Relaxed structures from a DFT study of interstitial H near the interface of Al2O3 on Si(001)

They can include metastable forms and reference structures, such as a clean host or a free molecule. Learned potentials proposed many of the starting structures, and made any amorphous part.

A periodic cell (Al54H5O93Si104, charge +1), relaxed in r2SCAN:
256
Lattice="10.8885 0 0 0 10.8885 0 0.0498 0.3116 31.9149" pbc="T T T"
O 1.441 4.224 0.017
O 4.017 7.059 0.1
Si 8.353 2.559 0.547
Si 0.231 5.279 0.524
Si 5.094 5.896 0.537
Si 5.988 10.417 0.485
Si 7.709 8.738 0.626
Si 10.676 0.418 0.684
Si 2.546 3.166 0.694
Si 3.033 8.23 0.703
Si 6.844 1.318 1.836
Si 1.367 6.944 1.8
Si 6.783 6.953 1.839
Si 9.548 4.146 1.863
Si 9.467 9.668 1.87
Si 1.408 1.529 1.956
Si 4.082 4.319 1.981
Si 4.293 9.659 1.989
Si 5.485 2.809 3.145
Si 2.813 0.126 3.223
Si 8.179 5.561 3.152
Si 10.892 8.285 3.161
Si 8.178 0.105 3.337
Si 10.866 2.831 3.314
Si 2.68 5.635 3.304
Si 5.513 8.244 3.366
Si 6.826 4.187 4.531
Si 1.384 9.645 4.538
Si 4.123 1.508 4.589
Si 1.35 4.222 4.632
Si 9.526 6.928 4.55
Si 9.533 1.472 4.669
Si 4.074 6.933 4.663
Si 6.85 9.615 4.697
Si 0.033 0.093 5.949
Si 5.455 5.527 5.933
Si 5.452 0.124 5.977
Si 2.731 2.844 5.952
Si 8.155 2.855 5.965
Si 10.871 5.58 5.96
Si 8.208 8.248 6
Si 2.708 8.303 5.968
Si 1.372 1.467 7.315
Si 6.809 1.484 7.339
Si 4.092 4.194 7.308
Si 9.519 4.209 7.323
Si 1.354 6.931 7.327
Si 6.804 6.886 7.321
Si 4.072 9.648 7.327
Si 9.565 9.634 7.324
Si 2.709 0.101 8.686
Si 8.187 0.102 8.674
Si 5.428 2.841 8.678
Si 10.875 2.823 8.669
Si 8.159 5.545 8.693
Si 2.732 5.553 8.664
Si 5.436 8.265 8.671
Si 10.895 8.289 8.694
Si 4.073 1.462 10.016
Si 1.361 4.186 10.012
Si 6.796 4.181 10.043
Si 9.509 6.943 10.025
Si 6.813 9.625 10.026
Si 9.522 1.462 10.065
Si 4.081 6.903 10.051
Si 1.347 9.64 10.07
Si 10.88 5.577 11.332
Si 5.461 0.127 11.357
Si 2.692 2.785 11.366
Si 8.11 2.795 11.413
Si 5.475 5.558 11.412
Si 2.707 8.264 11.404
Si 8.15 8.268 11.422
Si 10.867 10.983 11.452
Si 9.479 4.245 12.643
Si 4.119 4.104 12.662
Si 1.315 6.903 12.75
Si 4.113 9.652 12.682
Si 6.769 1.422 12.832
Si 1.35 1.461 12.801
Si 6.821 6.915 12.831
Si 9.465 9.637 12.82
Si 2.757 5.462 13.927
Si 10.761 2.895 13.996
Si 5.442 8.361 14.102
Si 2.793 10.946 14.102
Si 5.387 2.8 14.167
Si 8.2 5.497 14.16
Si 10.812 8.244 14.153
Si 8.09 10.954 14.259
Si 4.068 6.862 15.225
Si 1.365 4.165 15.275
Si 1.36 9.617 15.417
Si 9.43 1.614 15.462
Si 6.805 4.125 15.508
Si 4.047 1.429 15.603
Si 9.477 6.891 15.609
Si 6.7 9.601 15.714
Si 0.387 0.614 16.409
Si 2.106 2.344 16.559
Si 5.606 5.779 16.609
Si 2.602 8.006 16.606
Si 0.356 5.731 16.653
Si 7.909 2.641 17.031
Si 7.855 7.972 17.025
Si 5.585 0.36 17.103
O 1.448 6.918 17.339
O 6.697 6.806 17.4
O 6.931 1.321 17.496
H 4.761 5.126 17.622
O 3.629 8.549 17.718
H 10.744 0.348 17.783
O 0.164 5.012 18.113
O 2.161 2.672 18.201
O 8.488 8.612 18.367
H 0.976 10.151 18.406
O 8.264 3.242 18.467
O 5.23 0.183 18.724
O 1.69 10.407 19.007
Al 1.115 6.421 19.245
Al 1.744 1.28 19.252
Al 0.818 3.809 19.28
Al 3.875 8.306 19.392
Al 6.987 0.766 19.526
O 0.262 2.134 19.623
O 2.195 4.951 19.64
O 8.682 0.426 19.729
O 5.078 5.113 19.702
O 10.339 7.089 19.723
O 5.57 7.911 19.744
O 7.835 5.437 19.828
O 2.196 7.699 19.864
Al 9.427 8.683 19.855
Al 6.278 6.252 19.985
Al 7.572 3.6 20.132
O 6.359 2.266 20.259
Al 4.507 0.222 20.538
O 2.938 1.223 20.477
Al 9.407 5.81 20.526
Al 9.785 1.466 20.586
Al 3.689 4.692 20.56
O 10.762 4.673 20.552
Al 1.724 9.311 20.558
O 10.764 9.501 20.641
O 3.622 9.583 20.559
O 6.335 10.492 20.838
O 8.931 2.922 21.121
O 8.187 8.355 21.128
Al 6.407 8.693 21.136
O 4.072 3.339 21.635
O 6.249 6.709 21.76
O 10.694 0.856 21.966
O 6.894 4.073 21.99
O 3.401 5.767 22.011
Al 2.991 1.968 22.114
Al 5.734 2.612 22.109
O 4.745 0.994 22.167
O 1.528 3.329 22.24
Al 10.689 4.323 22.312
O 9.125 5.526 22.255
O 1.625 9.44 22.328
Al 10.781 10.013 22.497
Al 4.772 6.574 22.749
O 7.256 1.683 22.823
Al 6.683 10.92 22.823
Al 8.319 3.088 22.886
Al 8.393 8.451 22.941
O 6.246 9.111 22.867
Al 2.301 4.75 22.977
Al 7.33 5.566 23.064
O 0.794 5.65 23.102
O 10.168 8.329 23.138
O 8.407 10.239 23.223
O 2.151 1.076 23.387
O 10.077 3.035 23.424
O 4.076 8.021 23.359
Al 0.402 1.682 23.578
Al 2.565 8.815 23.607
O 5.332 2.847 23.986
O 5.574 5.621 23.952
Al 0.114 7.019 24.017
O 7.798 7.137 23.954
O 10.751 10.859 24.233
O 8.001 4.308 24.277
O 3.045 4.176 24.425
Al 5.085 9.249 24.359
O 5.844 10.894 24.507
Al 4.803 4.305 24.744
O 1.539 7.882 24.677
O 3.333 9.889 24.787
Al 9.13 10.535 24.826
Al 2.246 0.528 25.145
Al 5.152 1.495 25.061
O 1.064 2.069 25.382
O 10.276 6.176 25.375
Al 8.892 5.05 25.579
Al 7.459 7.674 25.649
O 3.526 1.673 25.715
O 5.775 8.291 25.682
O 8.589 9.07 25.671
Al 2.333 3.224 25.871
O 8.593 0.639 26.189
Al 2.024 8.454 26.33
O 7.735 6.078 26.433
O 1.481 10.245 26.442
O 4.51 4.405 26.508
O 1.86 4.965 26.52
O 5.928 2.075 26.554
O 9.892 4.228 26.813
O 3.505 7.463 26.807
Al 0.284 5.747 26.957
Al 3.382 5.729 27.102
Al 7.382 1.392 27.18
O 0.822 7.524 27.247
Al 5.238 8.11 27.445
Al 8.257 9.766 27.355
Al 4.738 2.875 27.663
O 7.322 8.28 27.679
Al 0.428 10.877 27.743
O 2.748 2.935 27.764
Al 9.702 2.984 28.006
O 9.963 9.725 27.95
O 7.992 2.653 28.191
Al 7.644 6.57 28.17
O 7.069 10.892 28.195
O 5.702 6.551 28.291
O 10.631 1.519 28.351
O 4.715 9.428 28.385
O 9.478 6.845 28.501
Al 10.635 8.137 28.522
O 4.445 1.353 28.742
O 0.548 5.199 28.703
Al 2.718 1.542 28.949
O 3.33 5.303 28.88
O 1.814 10.934 28.937
O 5.612 3.779 28.951
Al 1.939 4.191 28.965
Al 5.474 10.766 29.113
O 7.98 5.217 29.304
Al 5.027 5.402 29.428
Al 7.29 3.632 29.535
Al 9.83 5.388 29.631
O 9.926 3.508 29.701
O 1.664 2.665 29.924
O 0.538 8.588 29.931
Al 10.856 2.06 30.197
Al 1.407 9.942 30.386
O 5.706 10.931 30.831
O 0.396 0.419 31.039
O 5.542 5.53 31.049
O 7.527 3.14 31.152
O 10.294 6.02 31.17
H 8.172 8.666 31.156
H 3.429 2.851 31.544
O 2.642 9.599 31.486
O 9.77 1.962 31.884

A periodic cell (Al54H5O93Si104, charge +1), relaxed in r2SCAN:
256
Lattice="10.8885 0 0 0 10.8885 0 0.0498 0.3116 31.9149" pbc="T T T"
O 1.437 4.215 0.004
O 4.001 7.049 0.099
Si 8.351 2.554 0.548
Si 0.23 5.274 0.519
Si 5.089 5.898 0.545
Si 5.98 10.4 0.492
Si 7.698 8.719 0.628
Si 10.668 0.406 0.667
Si 2.538 3.154 0.69
Si 3.02 8.219 0.711
Si 6.841 1.302 1.832
Si 1.361 6.926 1.808
Si 1.398 1.511 1.947
Si 9.547 4.134 1.861
Si 6.774 6.941 1.851
Si 9.461 9.652 1.86
Si 4.077 4.302 1.975
Si 4.285 9.64 1.996
Si 5.473 2.786 3.141
Si 2.797 0.102 3.221
Si 8.167 5.537 3.154
Si 10.877 8.263 3.162
Si 8.169 0.081 3.334
Si 10.855 2.806 3.312
Si 2.672 5.607 3.306
Si 5.499 8.222 3.376
Si 6.814 4.158 4.531
Si 1.371 9.617 4.54
Si 4.11 1.48 4.585
Si 1.342 4.191 4.633
Si 9.514 6.9 4.551
Si 9.523 1.443 4.671
Si 4.063 6.901 4.67
Si 6.842 9.589 4.7
Si 5.442 5.49 5.939
Si 0.019 0.057 5.955
Si 5.434 0.091 5.975
Si 2.718 2.806 5.954
Si 8.137 2.821 5.966
Si 10.856 5.545 5.959
Si 8.193 8.213 6.003
Si 2.691 8.268 5.971
Si 1.362 1.427 7.321
Si 6.79 1.446 7.339
Si 4.08 4.15 7.311
Si 9.504 4.171 7.323
Si 6.793 6.847 7.326
Si 1.339 6.891 7.329
Si 4.058 9.609 7.327
Si 9.553 9.591 7.331
Si 5.408 2.792 8.688
Si 10.853 2.776 8.667
Si 2.711 5.503 8.661
Si 8.146 5.501 8.701
Si 5.418 8.221 8.67
Si 10.877 8.237 8.705
Si 2.696 10.942 8.695
Si 8.164 10.946 8.669
Si 4.056 1.41 10.034
Si 1.334 4.138 10.01
Si 6.787 4.127 10.048
Si 4.064 6.848 10.042
Si 9.494 6.89 10.048
Si 6.795 9.582 10.025
Si 9.5 1.407 10.061
Si 1.331 9.588 10.077
Si 2.645 2.728 11.365
Si 8.098 2.733 11.421
Si 5.456 5.502 11.402
Si 10.859 5.509 11.357
Si 2.691 8.197 11.4
Si 8.129 8.232 11.428
Si 5.452 10.961 11.374
Si 10.831 10.921 11.452
Si 4.087 4.045 12.633
Si 9.471 4.156 12.676
Si 4.099 9.576 12.674
Si 1.296 1.397 12.804
Si 1.299 6.846 12.761
Si 6.802 6.866 12.816
Si 6.775 1.36 12.854
Si 9.439 9.588 12.851
Si 2.749 5.399 13.923
Si 5.337 2.73 14.124
Si 10.718 2.796 14.076
Si 8.178 5.449 14.139
Si 5.428 8.291 14.107
Si 2.731 10.854 14.051
Si 10.789 8.178 14.172
Si 8.096 10.912 14.329
Si 4.029 6.816 15.233
Si 1.372 4.088 15.272
Si 6.727 4.109 15.426
Si 1.323 9.567 15.428
Si 4.016 1.298 15.506
Si 9.403 1.559 15.641
Si 9.471 6.793 15.627
Si 6.688 9.515 15.731
Si 0.413 0.528 16.541
Si 2.157 2.26 16.52
Si 5.572 5.743 16.61
Si 2.578 7.97 16.615
Si 0.376 5.638 16.674
Si 7.658 2.639 17.013
Si 7.861 7.889 17.034
Si 5.498 0.247 17.065
O 6.675 1.352 17.291
O 6.695 6.719 17.45
O 1.442 6.851 17.36
H 4.742 5.069 17.626
O 3.649 8.472 17.674
H 0.152 11.011 17.951
O 2.404 2.608 18.147
O 0.252 4.882 18.133
O 7.746 3.364 18.448
O 8.567 8.515 18.366
O 4.903 10.823 18.597
H 8.852 10.785 19.097
Al 2.118 1.115 19.196
Al 1.078 3.699 19.207
Al 1.243 6.42 19.237
Al 4.066 9.206 19.172
O 2.233 10.264 19.229
O 8.854 0.695 19.632
O 0.602 1.997 19.553
O 2.326 4.932 19.643
O 5.648 8.117 19.55
O 5.35 5.012 19.771
O 7.817 5.553 19.81
O 10.373 6.838 19.82
Al 6.865 3.934 19.907
Al 6.323 6.533 19.863
O 2.144 7.715 19.93
Al 9.381 8.343 19.914
O 6.07 2.295 20.35
Al 9.455 5.43 20.402
Al 1.465 9.212 20.413
O 3.227 1.441 20.479
Al 10.136 1.604 20.527
O 10.82 4.296 20.528
O 10.581 9.471 20.544
Al 4.856 0.59 20.571
Al 3.817 4.77 20.58
Al 7.556 1.375 20.702
O 4.389 9.733 20.858
O 8.786 2.687 20.954
O 6.637 10.781 20.995
O 8.04 8.424 21.085
Al 6.135 8.987 21.064
O 6.172 6.757 21.689
O 4.066 3.501 21.831
O 10.765 0.837 21.933
O 6.85 4.135 21.94
O 3.418 5.871 21.954
Al 3.044 1.987 22.165
O 9.173 5.21 22.16
O 1.587 9.45 22.185
Al 5.686 2.758 22.316
O 1.595 3.31 22.329
Al 10.857 4.294 22.331
O 4.809 1.136 22.366
Al 10.744 9.994 22.459
O 7.32 1.756 22.658
Al 8.406 3.303 22.727
Al 4.757 6.685 22.712
Al 2.432 4.761 22.947
Al 8.26 8.529 22.859
O 6.262 9.183 22.897
Al 7.243 5.626 23.027
Al 6.686 10.982 22.951
O 0.88 5.673 23.057
O 10.092 8.329 23.055
O 8.412 10.314 23.245
O 10.1 2.995 23.317
O 2.168 1.04 23.375
O 4.065 8.089 23.382
Al 2.558 8.922 23.501
Al 0.433 1.667 23.567
O 5.549 5.692 23.918
Al 0.128 7.058 23.941
O 7.799 7.154 23.884
O 5.489 2.943 24.136
O 7.993 4.366 24.216
O 10.766 10.85 24.203
O 3.113 4.218 24.443
Al 5.073 9.292 24.372
O 1.516 7.988 24.586
O 5.886 10.946 24.6
Al 4.848 4.403 24.815
O 3.331 9.938 24.765
Al 9.162 10.536 24.842
Al 2.26 0.555 25.145
Al 5.166 1.544 25.13
O 1.077 2.105 25.344
O 10.294 6.184 25.295
Al 8.896 5.081 25.527
Al 7.467 7.69 25.598
O 3.524 1.721 25.698
O 5.788 8.312 25.664
O 8.602 9.071 25.663
Al 2.345 3.262 25.861
O 8.588 0.643 26.191
Al 2.027 8.49 26.259
O 7.743 6.108 26.395
O 1.484 10.284 26.43
O 1.871 4.994 26.493
O 5.92 2.088 26.631
O 4.536 4.468 26.558
O 9.892 4.253 26.768
O 3.502 7.5 26.776
Al 0.287 5.765 26.908
Al 3.372 5.774 27.119
Al 7.397 1.408 27.208
O 0.82 7.544 27.169
Al 5.254 8.14 27.432
Al 8.257 9.78 27.353
Al 4.741 2.918 27.717
O 7.316 8.303 27.675
Al 0.437 10.898 27.746
O 2.759 2.968 27.768
O 9.97 9.745 27.927
Al 9.716 3.024 27.989
Al 7.65 6.594 28.145
O 8.007 2.691 28.187
O 7.088 10.91 28.22
O 10.635 1.548 28.33
O 5.699 6.578 28.279
O 4.719 9.471 28.346
O 9.49 6.865 28.458
Al 10.654 8.152 28.465
O 0.549 5.22 28.663
O 4.443 1.386 28.777
O 3.323 5.338 28.895
O 1.823 10.957 28.932
Al 2.716 1.569 28.96
O 5.622 3.817 28.98
Al 1.935 4.219 28.985
Al 5.475 10.787 29.12
O 7.992 5.251 29.286
Al 5.03 5.442 29.437
Al 7.307 3.668 29.54
Al 9.842 5.422 29.613
O 9.935 3.539 29.688
O 1.65 2.685 29.92
O 0.581 8.589 29.862
Al 10.843 2.076 30.194
Al 1.413 9.946 30.372
O 5.694 10.915 30.838
O 0.384 0.415 31.015
O 5.562 5.561 31.05
O 7.536 3.159 31.149
O 10.313 6.035 31.154
H 8.151 8.64 31.156
H 3.418 2.836 31.538
O 2.621 9.591 31.497
O 9.766 1.959 31.865

A periodic cell (Al54H5O93Si104, charge +1), relaxed in r2SCAN:
256
Lattice="10.8885 0 0 0 10.8885 0 0.0498 0.3116 31.9149" pbc="T T T"
O 1.432 4.219 0.007
O 4.001 7.049 0.1
Si 8.345 2.554 0.548
Si 0.22 5.272 0.52
Si 5.091 5.897 0.54
Si 5.981 10.392 0.488
Si 7.702 8.714 0.626
Si 10.663 0.404 0.667
Si 2.535 3.155 0.684
Si 3.016 8.217 0.706
Si 6.84 1.296 1.829
Si 1.36 6.923 1.805
Si 6.777 6.936 1.848
Si 1.4 1.508 1.942
Si 9.546 4.127 1.865
Si 9.463 9.648 1.86
Si 4.08 4.3 1.968
Si 4.286 9.635 1.992
Si 5.476 2.783 3.137
Si 2.801 0.1 3.217
Si 8.17 5.534 3.154
Si 10.882 8.261 3.16
Si 8.172 0.079 3.331
Si 10.861 2.801 3.311
Si 2.676 5.604 3.3
Si 5.503 8.218 3.371
Si 6.82 4.152 4.53
Si 9.522 6.896 4.548
Si 1.379 9.612 4.537
Si 4.117 1.476 4.58
Si 1.35 4.186 4.628
Si 9.531 1.437 4.669
Si 4.07 6.896 4.666
Si 6.848 9.584 4.694
Si 2.728 2.802 5.948
Si 5.45 5.486 5.936
Si 5.444 0.087 5.968
Si 8.148 2.815 5.965
Si 10.866 5.54 5.954
Si 8.202 8.21 5.997
Si 2.701 8.263 5.968
Si 0.028 10.941 5.953
Si 1.375 1.421 7.316
Si 6.802 1.436 7.335
Si 4.09 4.143 7.308
Si 9.519 4.166 7.32
Si 6.806 6.842 7.32
Si 1.351 6.883 7.325
Si 4.072 9.605 7.322
Si 9.564 9.583 7.326
Si 5.422 2.785 8.681
Si 10.873 2.772 8.665
Si 2.724 5.495 8.659
Si 8.161 5.498 8.693
Si 5.436 8.219 8.665
Si 10.889 8.229 8.699
Si 2.712 10.939 8.688
Si 8.179 10.938 8.666
Si 4.073 1.404 10.03
Si 1.356 4.128 10.017
Si 6.804 4.119 10.034
Si 4.082 6.843 10.032
Si 9.511 6.88 10.045
Si 6.816 9.571 10.027
Si 9.518 1.401 10.053
Si 1.348 9.581 10.064
Si 2.674 2.72 11.376
Si 8.12 2.733 11.409
Si 5.476 5.494 11.386
Si 10.875 5.499 11.357
Si 2.708 8.191 11.386
Si 8.149 8.216 11.433
Si 10.854 10.915 11.438
Si 5.474 10.959 11.368
Si 4.122 4.048 12.639
Si 9.488 4.144 12.681
Si 4.118 9.569 12.656
Si 1.316 1.38 12.802
Si 6.801 1.366 12.841
Si 1.323 6.837 12.75
Si 6.821 6.833 12.813
Si 9.474 9.58 12.839
Si 2.768 5.393 13.921
Si 2.758 10.841 14.044
Si 5.385 2.741 14.134
Si 10.743 2.786 14.075
Si 5.439 8.266 14.074
Si 8.201 5.428 14.16
Si 10.825 8.171 14.161
Si 8.126 10.913 14.297
Si 4.04 6.813 15.232
Si 1.399 4.074 15.271
Si 1.365 9.542 15.43
Si 4.039 1.316 15.476
Si 6.76 4.103 15.502
Si 9.437 1.537 15.64
Si 9.505 6.791 15.612
Si 6.717 9.501 15.652
Si 0.459 0.513 16.519
Si 2.175 2.249 16.527
Si 5.597 5.778 16.617
Si 2.588 7.934 16.648
Si 0.384 5.61 16.669
Si 5.51 0.205 16.963
Si 7.9 7.924 16.987
Si 7.693 2.568 17.06
O 6.744 1.242 17.303
O 1.441 6.816 17.365
O 6.725 6.778 17.388
H 4.783 5.134 17.663
O 3.634 8.393 17.745
H 0.244 11.01 17.939
O 0.228 4.84 18.115
O 2.358 2.574 18.161
O 8.602 8.583 18.306
O 4.89 10.8 18.459
O 7.709 3.04 18.655
H 9.067 10.769 18.723
Al 4.088 9.289 19.147
Al 2.104 1.104 19.246
Al 1.01 3.659 19.241
Al 1.195 6.389 19.248
O 8.976 0.615 19.338
O 2.263 10.249 19.263
O 0.574 1.952 19.617
O 5.671 8.144 19.578
O 2.258 4.9 19.685
O 7.748 5.497 19.727
O 5.272 5.067 19.803
O 10.308 6.835 19.765
Al 6.301 6.559 19.935
Al 9.384 8.384 19.872
Al 7.515 1.466 19.962
Al 6.725 3.968 20.003
O 2.067 7.669 19.975
O 5.951 2.312 20.296
Al 9.383 5.447 20.369
Al 1.463 9.193 20.434
Al 10.093 1.419 20.544
O 3.215 1.478 20.507
O 10.704 4.27 20.494
O 10.588 9.486 20.533
Al 4.878 0.719 20.641
Al 3.753 4.776 20.632
O 4.468 9.854 20.802
O 6.74 10.947 20.867
O 8.694 2.398 20.994
O 8.038 8.452 21.033
Al 6.212 9.17 20.962
O 6.234 6.672 21.732
O 4.096 3.521 21.865
O 6.856 4.088 21.913
O 10.8 0.784 21.968
O 3.406 5.901 21.997
O 9.119 5.248 22.117
Al 3.023 2.061 22.182
O 1.593 9.436 22.203
O 1.6 3.39 22.272
Al 10.813 4.304 22.291
O 4.823 1.158 22.407
Al 5.702 2.759 22.441
Al 10.747 9.968 22.505
Al 8.377 3.176 22.737
Al 4.795 6.686 22.723
Al 8.232 8.548 22.825
O 6.307 9.268 22.798
Al 6.775 11.072 22.922
O 7.251 1.851 23.026
Al 2.372 4.828 22.982
Al 7.289 5.61 23.011
O 0.81 5.697 23.036
O 10.077 8.324 23.049
O 8.463 10.329 23.223
O 10.105 2.985 23.271
O 4.117 8.133 23.328
O 2.161 1.102 23.388
Al 2.577 8.899 23.505
Al 0.412 1.647 23.59
O 5.557 5.701 23.948
O 7.792 7.178 23.867
Al 0.101 7.069 23.955
O 5.371 2.994 24.203
O 8.023 4.37 24.192
O 10.78 10.836 24.246
Al 5.099 9.338 24.328
O 3.043 4.277 24.476
O 1.528 7.965 24.587
O 5.898 10.948 24.593
O 3.328 9.948 24.742
Al 4.783 4.461 24.849
Al 9.154 10.541 24.849
Al 2.257 0.555 25.148
Al 5.159 1.542 25.134
O 10.283 6.194 25.314
O 1.05 2.106 25.365
Al 8.886 5.079 25.525
Al 7.458 7.694 25.578
O 5.782 8.329 25.632
O 3.509 1.717 25.722
O 8.595 9.074 25.659
Al 2.319 3.263 25.884
O 8.59 0.637 26.21
Al 2.02 8.487 26.265
O 7.727 6.11 26.381
O 1.489 10.277 26.435
O 1.84 4.989 26.545
O 5.905 2.08 26.644
O 4.496 4.48 26.59
O 9.873 4.257 26.779
O 3.495 7.499 26.772
Al 0.257 5.773 26.936
Al 7.384 1.403 27.211
Al 3.339 5.784 27.151
O 0.816 7.548 27.184
Al 8.249 9.781 27.348
Al 5.25 8.145 27.408
Al 4.723 2.911 27.721
O 7.303 8.303 27.663
Al 0.429 10.899 27.739
O 2.742 2.964 27.786
O 9.964 9.743 27.93
Al 9.7 3.02 27.992
Al 7.635 6.593 28.131
O 7.992 2.686 28.193
O 7.079 10.905 28.225
O 10.625 1.546 28.332
O 5.686 6.58 28.271
O 4.71 9.467 28.335
O 9.482 6.858 28.446
Al 10.641 8.153 28.474
O 0.529 5.225 28.692
O 4.428 1.38 28.791
O 3.304 5.346 28.923
O 1.807 10.952 28.936
Al 2.701 1.565 28.971
O 5.607 3.815 28.985
Al 1.918 4.219 28.99
Al 5.464 10.781 29.115
O 7.976 5.253 29.282
Al 5.021 5.445 29.433
Al 7.292 3.668 29.541
Al 9.821 5.418 29.621
O 9.915 3.533 29.692
O 1.634 2.682 29.931
O 0.555 8.58 29.883
Al 10.829 2.071 30.191
Al 1.398 9.939 30.373
O 5.689 10.902 30.836
O 0.372 0.411 31.017
O 5.565 5.565 31.044
O 7.527 3.167 31.155
O 10.286 6.03 31.167
H 8.158 8.636 31.155
H 3.416 2.841 31.53
O 2.611 9.588 31.495
O 9.757 1.956 31.869
